Computed values

monoclinic Be<sub>2</sub>Zn<sub>2</sub>TeS<sub>3</sub> in Cm, No. 8 / DFT (PBEsol) / formation energy -0.67 eV/atom
tetragonal Rh<sub>5</sub>Pt<sub>2</sub> in I4/mmm, No. 139 / DFT (PBEsol) / formation energy -0.01 eV/atom
AuCu$_{2}$Mg in I4/mmm, No. 139 / OFR2 (remark: doubtful: it includes the strain energy of another functional's geometry) / formation energy -0.20 eV/atom
tetragonal AuCu<sub>4</sub>Mg<sub>4</sub> in I4/mmm, No. 139 / DFT (PBEsol) / formation energy -0.11 eV/atom
orthorhombic CuCo<sub>2</sub>Sn<sub>2</sub> in Pmma, No. 51 / DFT (LDA) (remark: doubtful: it includes the strain energy of another functional's geometry) / formation energy -0.16 eV/atom
orthorhombic Cs<sub>3</sub>RbOBr<sub>2</sub> in Immm, No. 71 / DFT (r2SCAN) / formation energy -1.69 eV/atom
cubic Li<sub>2</sub>MgIn in Fm-3m, No. 225 / PET-OMAD-S (machine-learned potential) / formation energy -0.26 eV/atom
monoclinic Cs<sub>2</sub>CuAgCrTe<sub>4</sub> in Cm, No. 8 / r2SCAN+rVV10 / formation energy -0.62 eV/atom
monoclinic Hf<sub>5</sub>Zr<sub>3</sub>S<sub>4</sub> in Cm, No. 8 / PET-OMat-S (machine-learned potential) / formation energy -1.05 eV/atom
SrCu2AsSb in P4/nmm / hybrid DFT (HSE06) (remark: doubtful: it includes the strain energy of another functional's geometry) / formation energy -0.56 eV/atom
monoclinic SrPb<sub>3</sub>Cu<sub>2</sub>O<sub>6</sub> in C2, No. 5 / DFT (PBEsol) / formation energy -1.18 eV/atom
monoclinic Ba<sub>8</sub>CuGa<sub>2</sub> in C2/m, No. 12 / PET-OMat-S (machine-learned potential) / formation energy -0.10 eV/atom
V6Fe7 in R-3m / r2SCAN+rVV10 (remark: doubtful: it includes the strain energy of another functional's geometry) / formation energy 0.02 eV/atom
orthorhombic TaIr<sub>5</sub> in Cmmm, No. 65 / vdW-DF-cx (remark: doubtful: it includes the strain energy of another functional's geometry) / formation energy -0.42 eV/atom
MgZnSe2 in P3m1 / DFT (LDA) / formation energy -0.90 eV/atom
monoclinic LaPbO<sub>2</sub>Cl in P2<sub>1</sub>/m, No. 11 / DFT (PBEsol) / formation energy -2.37 eV/atom
tetragonal Pt<sub>2</sub>Cu<sub>3</sub> in P4<sub>2</sub>/m, No. 84 / DFT (PBEsol) / formation energy -0.10 eV/atom
rhombohedral Sr<sub>4</sub>ZnHg<sub>3</sub>O<sub>8</sub> in R-3m, No. 166 / DFT (PBEsol) / formation energy -1.81 eV/atom
trigonal Ca<sub>4</sub>Pb<sub>6</sub>As<sub>6</sub>O<sub>24</sub>BrCl in P-3, No. 147 / DFT (LDA) (remark: doubtful: it includes the strain energy of another functional's geometry) / formation energy -2.04 eV/atom
triclinic Cu<sub>4</sub>Zn<sub>2</sub>Si<sub>2</sub>Te<sub>7</sub>Se in P1, No. 1 / DFT (r2SCAN) / formation energy -0.25 eV/atom
monoclinic IrTe<sub>5</sub> in C2/m, No. 12 / DFT (PBEsol) / formation energy -0.12 eV/atom
monoclinic Y<sub>5</sub>Rh<sub>2</sub>O<sub>12</sub> in C2/m, No. 12 / optPBE-vdW (remark: doubtful: it includes the strain energy of another functional's geometry) / formation energy -2.88 eV/atom
tetragonal ScZr<sub>5</sub>Ru<sub>4</sub> in P4/mmm, No. 123 / OFR2 (remark: doubtful: it includes the strain energy of another functional's geometry) / formation energy -0.48 eV/atom
hexagonal strontium monotelluride in P6<sub>3</sub>/mmc, No. 194 / DFT (r2SCAN) / formation energy -1.98 eV/atom
BeAg2SnTe4 in I-4 / BEEF-vdW / formation energy -0.18 eV/atom
rhombohedral ThOHCl in R-3m, No. 166 / TM (remark: doubtful: it includes the strain energy of another functional's geometry) / formation energy -2.46 eV/atom
rhombohedral Mg<sub>2</sub>Zn<sub>3</sub>S<sub>4</sub>Te in R3m, No. 160 / hybrid DFT (HSE06) / formation energy -1.03 eV/atom
Li2CdSiTeSe3 in Cm / hybrid DFT (HSE06) / formation energy -0.86 eV/atom
half-Heusler TiNiSb / BLYP (remark: doubtful: it includes the strain energy of another functional's geometry) / formation energy -0.41 eV/atom
rhombohedral Zr<sub>2</sub>PS<sub>2</sub> in R-3m, No. 166 / BEEF-vdW / formation energy -1.50 eV/atom
tetragonal Al<sub>4</sub>PAs<sub>2</sub>Sb in I-42m, No. 121 / hybrid DFT (HSE06) / formation energy -0.55 eV/atom
TaW2S4Se2 in Cm, sheet, 1 layer / SCAN+rVV10 (remark: doubtful: it includes the strain energy of another functional's geometry) / formation energy -0.80 eV/atom